DFT results

Task: estimate the r2SCAN+rVV10 shifted to the HSE06 gap result for barium diselenide (space group Cm, no. 8).
Answer: theoretical E_onset − Eg 0.24 eV, photon energy hν at the 10 per micron onset of direct absorption 2.57 eV, absorption coefficient at 589 nm from direct transitions 0.66 per μm and ideal solar conversion efficiency of a 0.5 micron thick PV cell without phonon-assisted absorption 18.1 %

Q: What does DFT (r2SCAN) give for In2Mg3Ba (space group P63/mmc, no. 194)?
A: The g(EF) is 0.50 per eV per atom.

Task: estimate the DFT (r2SCAN) result for AlMg14CuO16 (space group P4/mmm, no. 123).
Answer: mean atoms-in-molecules (AIM) charge on Cu 0.63 e, mean atoms-in-molecules (AIM) charge on Mg 1.74 e, mean atoms-in-molecules (AIM) charge on Al 2.57 e and mean atoms-in-molecules (AIM) charge on O -1.73 e

Q: What does DFT (r2SCAN) give for GaCo2Se4 (space group Fd-3m, no. 227)?
A: The B0 is 90 GPa.

Q: What does DFT (r2SCAN) give for BiGa3In4Ba2 (space group P-4m2, no. 115)?
A: The L* value is 82, the a* is 0.00, the b* coordinate in CIELAB colour space is -2 and the C* is 2.

Q: What does hybrid DFT (HSE06) give for PbAgK2F6 (space group P21/c, no. 14)?
A: The theoretical band gap including spin-orbit coupling is 0.00 eV.

Q: What does r2SCAN+rVV10 give for InRb4I5 (space group I4, no. 79)?
A: The zz component of the Rb electric-field-gradient tensor in its principal axis system is -0.62 ×10²¹ V/m², the asymmetry parameter of the electric field gradient at Rb is 0.55, the abs(CQ) for Rb is 2.01 MHz, the position of the highest-frequency peak in the rubidium NQR spectrum is 1.06 MHz, the zz component of the In electric-field-gradient tensor in its principal axis system is -1.77 ×10²¹ V/m² and the asymmetry parameter of the electric field gradient at In is 0.00.

Q: What does hybrid DFT (HSE06) give for UCaLiS4 (space group Imma, no. 74)?
A: The theoretical minimum direct energy gap is 2.42 eV.